Computed values

optB88-vdW//rev-vdW-DF2 predicts that the reaction NO* → N* + O* on Ni/Si-terminated NiSi(010) (axes b < a < c) (remark: the same calculation in rev-vdW-DF2 missed its lab check) has an activation barrier from the adsorbed reactant of 0.21 eV.